Simulation summary

## Ir deposition on an Ir(111) substrate by thermal ALD with sequential exposures to IrCl(CO)3 and then SiH4, doses: 10 Pa for 2 s then 100 Pa for 10 s, with 5 s purges
a mean-field microkinetic model on r2SCAN+rVV10//rev-vdW-DF2 (worse than guessing on published processes) results
remark: this model missed its lab check; the model has no sink for the precursor's carbon, so any that stays limits growth; some by-products' volatility is assumed; unlimited, CVD-like growth from an endless supply of gas
net areal density of Ir atoms added per cycle at 300 °C: 57 atoms/nm²
net areal density of Ir atoms added per cycle at 400 °C: 240 atoms/nm²